DFT results

Calculations on interstitial O in amorphous InGaZnO4 (cooled at 3 K/ps) with DD-PBE0 (remark: a learned potential made the glass; not checked against measurements, and a related check on crystals missed) yield a standard deviation over sites of the transition level (0/-2) of 0.21 eV and a standard deviation over sites of the transition level above valence band (0/-2) of 0.18 eV.